First-principles data

According to r²SCAN with HSE06 band edges, the oxygen self-interstitial (Oᵢ) in CaSrO₂ in #141 has a transition level ε(0/-2) measured from the VBM of 3.13 eV and a transition level ε(0/-2) measured down from the CBM of 1.89 eV.